Within DFT-r2SCAN, an O atom (bonded to 2 In and 1 Ga; 1.96 Å from the defect) at interstitial H (charge +1; as a hydroxyl; nearest metals Ga at 2.4 Å, Ga at 2.5 Å, In at 2.7 Å, Ga at 2.9 Å and Ga at 3.0 Å) in a-InGaZnO (In:Ga:Zn = 2:3:1) (remark: not checked against measurements; a learned potential made the glass; without the cell's charged background, about 0.2 eV higher per unit of positive charge; with the core hole its sign may differ) is found to have an O 1s XPS binding energy shift (initial-state approximation) referenced to the mean of all O sites in the defect-free film of 0.33 eV and an initial-state O 1s core-level binding energy shift relative to the same atom in the defect-free structure of 0.30 eV.
An O atom (neighbours Ga at 1.87 Å (which has 4 O), Zn at 1.97 Å (4 O), Ga at 2.05 Å (4 O), Zn at 2.12 Å (4 O); 2.38 Å from the defect) at an O vacancy with one H 2.3 Å away (charge -1; as H on metal; the missing O was bonded to 2 In and 2 Zn; the metals nearest to the vacant site are Zn at 1.6 Å, In at 1.8 Å, Zn at 1.9 Å, In at 2.3 Å and Ga at 3.4 Å) in a-InGaZnO₄ obtained at a quenching rate of 270 K ps⁻¹ was studied in DFT-r2SCAN (remark: not checked against measurements; a learned potential made the glass; it may ionize in a larger cell; metals trap two of the electrons, and in HSE06 such forms are almost never as stable as charge +1; without the cell's charged background, about 0.2 eV higher per unit of positive charge; with the core hole its sign may differ), where its O 1s XPS binding energy shift (initial-state approximation) referenced to the mean of all O sites in the defect-free film equals 0.23 eV and its initial-state O 1s core-level binding energy shift relative to the same atom in the defect-free structure equals -0.60 eV.
An O atom (bonded to 1 In, 2 Ga and 1 Zn; 3.21 Å from the defect) at an O vacancy (charge 0; the missing O was bonded to 1 In and 2 Ga; nearest metals Ga at 1.6 Å, Ga at 1.6 Å, In at 2.9 Å, Ga at 3.1 Å and Zn at 3.1 Å) in a-InGaZnO (In:Ga:Zn = 1:2:1) was studied in DFT-r2SCAN (remark: not checked against measurements; a learned potential made the glass; with the core hole its sign may differ), where its O 1s XPS binding energy shift (initial-state approximation) referenced to the mean of all O sites in the defect-free film equals 0.71 eV and its initial-state O 1s core-level binding energy shift relative to the same atom in the defect-free structure equals -0.09 eV.
An O atom (neighbours Ga at 1.86 Å (which has 4 O), Ga at 1.86 Å (4 O), In at 2.19 Å (5 O); 3.72 Å from the defect) at an O vacancy (charge 0; the missing O was bonded to 1 In and 2 Ga; nearest metals Ga at 1.6 Å, In at 1.7 Å, Ga at 1.9 Å, Ga at 3.0 Å and Ga at 3.4 Å) in amorphous InGaO_x (In/Ga = 1/2) was studied in DFT-r2SCAN (remark: not checked against measurements; a learned potential made the glass; with the core hole its sign may differ), where its O 1s XPS binding energy shift (initial-state approximation) referenced to the mean of all O sites in the defect-free film equals 0.20 eV and its initial-state O 1s core-level binding energy shift relative to the same atom in the defect-free structure equals 0.82 eV.
Within DFT-r2SCAN, an O atom (bonded to 2 Ga and 1 Zn; 3.24 Å from the defect) at an O vacancy (charge +2; the missing O was bonded to 4 Zn; nearest metals Zn at 1.6 Å, Zn at 1.9 Å, Zn at 2.2 Å, Zn at 2.5 Å and Zn at 3.1 Å) in amorphous GaZnO_x (Ga/Zn = 1/5) (remark: not checked against measurements; a learned potential made the glass; includes a lasting rearrangement of the glass; without the cell's charged background, about 0.2 eV higher per unit of positive charge; with the core hole its sign may differ) is found to have an O 1s XPS binding energy shift (initial-state approximation) referenced to the mean of all O sites in the defect-free film of 0.15 eV and an initial-state O 1s core-level binding energy shift relative to the same atom in the defect-free structure of -0.08 eV.
An O atom (of a hydroxyl; neighbours Zn at 1.94 Å (which has 4 O), In at 2.13 Å (3 O); H at 0.979 Å; 0.98 Å from the defect) at interstitial H (charge -1; as a hydroxyl; nearest metals Zn at 2.6 Å, In at 2.7 Å, Ga at 2.8 Å, Zn at 2.8 Å and In at 2.8 Å) in a-InGaZnO (In:Ga:Zn = 5:1:6) was studied in DFT-r2SCAN (remark: not checked against measurements; a learned potential made the glass; it may ionize in a larger cell; metals trap two of the electrons, and in HSE06 such forms are almost never as stable as charge +1; without the cell's charged background, about 0.2 eV higher per unit of positive charge; with the core hole its sign may differ), where its O 1s XPS binding energy shift (initial-state approximation) referenced to the mean of all O sites in the defect-free film equals -0.07 eV and its initial-state O 1s core-level binding energy shift relative to the same atom in the defect-free structure equals -0.34 eV.
An O atom (bonded to 4 In; 3.16 Å from the defect) at an O vacancy holding one H (charge +1; as H on metal; the missing O was bonded to 3 In; nearest metals In at 2.1 Å, In at 2.2 Å, In at 2.2 Å, In at 3.0 Å and In at 3.5 Å) in a-InGaZnO (In:Ga:Zn = 4:1:1) was studied in DFT-r2SCAN (remark: not checked against measurements; a learned potential made the glass; without the cell's charged background, about 0.2 eV higher per unit of positive charge; with the core hole its sign may differ), where its O 1s XPS binding energy shift (initial-state approximation) referenced to the mean of all O sites in the defect-free film equals 0.28 eV and its initial-state O 1s core-level binding energy shift relative to the same atom in the defect-free structure equals 0.13 eV.
An O atom (neighbours Ga at 1.84 Å (which has 4 O), In at 2.19 Å (5 O), In at 2.44 Å (5 O), In at 2.44 Å (6 O); 2.33 Å from the defect) at an O vacancy (charge 0; the missing O was bonded to 2 In and 2 Ga; nearest metals Ga at 1.6 Å, In at 2.1 Å, Ga at 2.2 Å, In at 2.4 Å and Ga at 3.4 Å) in amorphous InGaO_x (In/Ga = 2/1) was studied in DFT-r2SCAN (remark: not checked against measurements; a learned potential made the glass; the structure isn't a minimum in HSE06; with the core hole its sign may differ), where its O 1s XPS binding energy shift (initial-state approximation) referenced to the mean of all O sites in the defect-free film equals 0.27 eV and its initial-state O 1s core-level binding energy shift relative to the same atom in the defect-free structure equals 0.61 eV.
Within DFT-r2SCAN, an O atom (bonded to 4 Zn; 2.89 Å from the defect) at an O vacancy with one H 3.6 Å away (charge -1; as H on metal; the missing O was bonded to 4 Zn; the metals nearest to the vacant site are Zn at 1.6 Å, In at 1.6 Å, Zn at 1.9 Å, Zn at 3.3 Å and Zn at 3.5 Å) in amorphous In-Ga-Zn oxide (In:Ga:Zn = 1:3:6) (remark: not checked against measurements; a learned potential made the glass; metals trap two of the electrons, and in HSE06 such forms are almost never as stable as charge +1; without the cell's charged background, about 0.2 eV higher per unit of positive charge; with the core hole its sign may differ) is found to have an O 1s XPS binding energy shift (initial-state approximation) referenced to the mean of all O sites in the defect-free film of 0.31 eV and an initial-state O 1s core-level binding energy shift relative to the same atom in the defect-free structure of 0.22 eV.
An O atom (bonded to 1 In and 3 Zn; 3.65 Å from the defect) at interstitial H (charge -1; as H on metal; nearest metals Zn at 1.7 Å, Zn at 1.7 Å, Zn at 2.1 Å, In at 3.4 Å and Zn at 3.5 Å) in amorphous In-Zn oxide (In:Zn = 1:1) was studied in DFT-r2SCAN (remark: not checked against measurements; a learned potential made the glass; usually not the lowest form at this charge; includes a lasting rearrangement of the glass; without the cell's charged background, about 0.2 eV higher per unit of positive charge; with the core hole its sign may differ), where its O 1s XPS binding energy shift (initial-state approximation) referenced to the mean of all O sites in the defect-free film equals -0.58 eV and its initial-state O 1s core-level binding energy shift relative to the same atom in the defect-free structure equals -0.49 eV.
An O atom (bonded to 1 In and 2 Ga; 2.56 Å from the defect) at an O vacancy (charge +2; the missing O was bonded to 1 In, 1 Ga and 2 Zn; nearest metals In at 2.2 Å, Zn at 2.3 Å, Ga at 2.5 Å, Zn at 2.6 Å and In at 3.6 Å) in a-InGaZnO (In:Ga:Zn = 3:2:1) was studied in DFT-r2SCAN (remark: not checked against measurements; a learned potential made the glass; includes a lasting rearrangement of the glass; without the cell's charged background, about 0.2 eV higher per unit of positive charge; with the core hole its sign may differ), where its O 1s XPS binding energy shift (initial-state approximation) referenced to the mean of all O sites in the defect-free film equals 0.55 eV and its initial-state O 1s core-level binding energy shift relative to the same atom in the defect-free structure equals 0.49 eV.
An O atom (bonded to 1 In, 1 Ga and 1 Zn; 3.18 Å from the defect) at an O vacancy holding one H (charge -1; as H on metal; the missing O was bonded to 1 In, 1 Ga and 2 Zn; nearest metals Ga at 2.0 Å, Zn at 2.1 Å, Zn at 2.1 Å, In at 2.5 Å and Ga at 3.3 Å) in a-InGaZnO (In:Ga:Zn = 3:1:2) was studied in DFT-r2SCAN (remark: not checked against measurements; a learned potential made the glass; it may ionize in a larger cell; metals trap two of the electrons, and in HSE06 such forms are almost never as stable as charge +1; without the cell's charged background, about 0.2 eV higher per unit of positive charge; with the core hole its sign may differ), where its O 1s XPS binding energy shift (initial-state approximation) referenced to the mean of all O sites in the defect-free film equals -0.22 eV and its initial-state O 1s core-level binding energy shift relative to the same atom in the defect-free structure equals -0.06 eV.